DFT results

EAM (force field) predicts that TiNiCuAl [F-43m] (+0.5% biaxial strain in the (001) plane) has an energy difference ΔE with respect to the unstrained lattice of -0.025 meV/atom and an avg. in-plane stress (+ = tension) of -0.043 GPa. MACE-MPA-0+D3(BJ) (machine-learned potential) predicts that Sr2ZrTiO6 [C2/m] (-1.6% (001) biaxial strain) has an energy difference ΔE with respect to the unstrained lattice of 6.269 meV/atom and an avg. in-plane stress (+ = tension) of -4.876 GPa. r²SCAN gives Ba2HfSe4 [I4/mmm] (+0.5% biaxial strain in the (001) plane) an energy difference ΔE with respect to the unstrained lattice of 0.549 meV/atom and an avg. in-plane stress (+ = tension) of 0.557 GPa. MACE-MPA-0 (machine-learned potential) gives CaGe [Cmcm] (-3% (001) biaxial strain) an energy difference ΔE with respect to the unstrained lattice of 16.72 meV/atom and an avg. in-plane stress (+ = tension) of -3.829 GPa.